DFT results

Ba8AgAs5 [I-4], neutral Ag-on-As antisite (site 1 of 2), 28-atom cell / MS0 (remark: doubtful: the moment doesn't fit the electron count, so bands are partly filled on this k-mesh) / theoretical widest gap near the Fermi level 0.754 eV / theoretical gap between filled and empty levels 0.000 eV
CoGeO3 [C2/c], neutral antisite Ge on the Co sublattice (GeCo) (site 2 of 2), 40-atom cell / GAM (remark: doubtful) / theoretical widest gap near the Fermi level 0.667 eV
InGa2AlAs4 [Amm2] / HSE06 / theoretical widest gap near the Fermi level 1.199 eV / theoretical gap between filled and empty levels 1.199 eV
thortveitite-type Sc2Ge2O7, substitutional C on the Ge site (CGe), 1 in 6 / HSE06 / theoretical widest gap near the Fermi level 5.932 eV / theoretical gap between filled and empty levels 5.932 eV